Calculated properties

NaCoS2 (I-42d) was studied in r2SCAN, where its ΔE$_f$ equals -0.71 eV/atom.

orthorhombic Th$_3$Si$_4$ (Immm) was studied in r2SCAN, where its ΔE$_f$ equals -0.68 eV/atom.

Within r2SCAN, tetragonal Co$_2$ZrB$_2$ (I4/mmm) is found to have a ΔE$_f$ of -0.61 eV/atom.

SrO (P63/mmc) was studied in r2SCAN, where its ΔE$_f$ equals -2.89 eV/atom. When SrO (NaCl type, Fm-3m) is measured, the formation enthalpy is -592 kJ/mol, or -3.068 eV/atom (298 K).

Within r2SCAN, orthorhombic CdSiAsP (I2$_1$2$_1$2$_1$) is found to have a ΔE$_f$ of -0.24 eV/atom.

Within r2SCAN+U, LiNi3O6 (C2/m) is found to have a ΔE$_f$ of -1.05 eV/atom.

Within r2SCAN, CsFeO(SO4) (P21) is found to have a ΔE$_f$ of -1.76 eV/atom.

KCuAlF6 (P-421m) was studied in r2SCAN, where its ΔE$_f$ equals -3.01 eV/atom.

Within r2SCAN, cubic TiCuLaSrO$_6$ (F$\bar{4}$3m) is found to have a ΔE$_f$ of -2.80 eV/atom.

monoclinic KFeCl$_4$ (potassium tetrachloroferrate(III)) (Pm) was studied in r2SCAN+U+rVV10, where its ΔE$_f$ equals -1.47 eV/atom.

monoclinic PdCuKSe$_5$ (P2$_1$/m) was studied in r2SCAN, where its ΔE$_f$ equals -0.50 eV/atom.

Within HSEsol, InOCl (P213) is found to have a ΔE$_f$ of -1.38 eV/atom.

Within r2SCAN, hexagonal AuCu$_4$Sc (P6$_3$mc) is found to have a ΔE$_f$ of -0.32 eV/atom.

Within r2SCAN+D4, triclinic LiOH·2H$_2$O (P1) is found to have a ΔE$_f$ of -1.24 eV/atom.

tetragonal In$_2$Cs$_2$IBr$_5$ (I4) was studied in r2SCAN+rVV10, where its ΔE$_f$ equals -1.36 eV/atom.

Within r2SCAN, Sc3SnC (Pm-3m) is found to have a ΔE$_f$ of -0.90 eV/atom.

Within r2SCAN, Hg5Ga2Ge2Se11 (P1) is found to have a ΔE$_f$ of -0.35 eV/atom.

Within r2SCAN, Hf2AlN MAX phase (P63/mmc) is found to have a ΔE$_f$ of -1.17 eV/atom.

triclinic BaAg$_3$P$_2$O$_8$ (P$\bar{1}$) was studied in r2SCAN, where its ΔE$_f$ equals -1.86 eV/atom.

Within PBE, rhombohedral GdRb$_6$CsO$_5$ (R3) is found to have a ΔE$_f$ of -1.41 eV/atom.

Within HSE06+D3, tetragonal BiTaO$_4$ (bismuth tantalate) (I4$_1$/a) is found to have a ΔE$_f$ of -2.20 eV/atom.

tetragonal Cd$_2$CaSi$_2$ (I4/mmm) was studied in r2SCAN, where its ΔE$_f$ equals -0.18 eV/atom.

cubic UCs$_2$PoO$_6$ (Fm$\bar{3}$m) was studied in r2SCAN, where its ΔE$_f$ equals -2.25 eV/atom.

Within PBE, BeCr2O4 (Fd-3m) is found to have a ΔE$_f$ of -2.15 eV/atom.

Within r2SCAN, TmNi2Sn (Fm-3m) is found to have a ΔE$_f$ of -0.49 eV/atom.

Tl2Fe3O3(AsO4)2 (C2) was studied in r2SCAN, where its ΔE$_f$ equals -1.33 eV/atom.

Within r2SCAN+U, tetragonal PrCrO$_4$ (praseodymium chromate(V)) (I4$_1$/amd) is found to have a ΔE$_f$ of -2.73 eV/atom.

Within r2SCAN, monoclinic Fe$_5$Li$_2$S$_8$ (P2) is found to have a ΔE$_f$ of -0.70 eV/atom.

Within r2SCAN, KTaWO6 (R3) (no spin) is found to have a ΔE$_f$ of -2.61 eV/atom.

tetragonal Ti$_2$RaOTe$_2$ (P4/mmm) was studied in r2SCAN, where its ΔE$_f$ equals -1.71 eV/atom.

monoclinic CrSrTeO$_6$ (C2) was studied in r2SCAN+U+rVV10, where its ΔE$_f$ equals -2.08 eV/atom.

Within r2SCAN, tetragonal Ru$_2$ThP$_2$ (I4/mmm) is found to have a ΔE$_f$ of -1.08 eV/atom.